Within DFT (LDA), Cu3CoSc4 (P4/mmm) is found to have a DOS near EF (about ±0.2 eV) of 0.800 states/eV per atom, a Hill shear modulus of 43.61 GPa, an isotropic Young's modulus in the Voigt–Reuss–Hill (VRH) scheme of 116.2 GPa, a C11 of 162.5 GPa, a C12 of 92.79 GPa and a C13 of 92.18 GPa.
Within DFT (r2SCAN), BiPtTlO6 (P312) is found to have a DOS near EF (about ±0.2 eV) of 0.146 states/eV per atom.